Within RPBE//r2SCAN+rVV10, the etch step Cl2(g) → Cl (on a further Si and a further Si) + Cl (on the site's own Si), with the surface's Si-Si parted (the first reaction of Cl2 near the Si-Si back bond of (*Si)2SiF2; once the site has reacted with 1 F2) on (2×1)-reconstructed Si(100) surface with each dimer atom capped by a single F (simulation cell of 1.18 nm²) (remark: not checked against measurements) is found to have an adsorption energy of the pre-reaction complex (negative if exothermic) of 0.21 eV and a ΔE (separated reactants → product) of -0.26 eV.
Within HSE06-D3(BJ)//r2SCAN+rVV10 with a ωB97M-V cluster correction, the etch step (*O)SiF3 + Cl2(g) → *OCl + SiClF3(g) (Cl2 breaking the last Si-O back bond; once the site has reacted with 2 HF) on amorphous SiO2 with a surface OH concentration of 4.1 × 10¹⁴ cm⁻² (four-coordinate Si site, Si-F = 1.56/1.57/1.57 Å and Si-O = 1.60 Å in the initial state, 1.60 Å bond dissociates, 1.45 nm² periodic cell) (remark: not checked against measurements; one patch of a glass that a learned potential made; one site of one small amorphous model; the surface is metastable, as it has a lower form) is found to have an adsorption energy of the pre-reaction complex (negative if exothermic) of -0.27 eV, a reaction energy ΔE_r (free reactants → free products) of 1.54 eV, an energy of reaction from infinitely separated reactants to surface-bound products prior to desorption of 1.32 eV and an energy required to desorb the volatile reaction product of 0.22 eV.
The reaction N-H* + SiMe2(OMe)2 → N-SiMe2(OMe)* + MeOH (first ligand exchange) on β-Si3N4(0001) terminated with 6.0 NH2 and 6.0 NH groups per nm² (in-plane supercell area of 1.50 nm²) was studied in r2SCAN+rVV10 (remark: not checked against measurements), where its energy of adsorption of the unreacted species (exothermic taken as negative) equals -0.58 eV, its reaction energy after byproduct desorption, relative to the separated reactants equals 0.11 eV, its net energy change for adsorption plus surface reaction, starting from separated reactants and excluding product desorption equals -0.35 eV and its energy cost of releasing the product molecule from the surface into the gas phase equals 0.46 eV.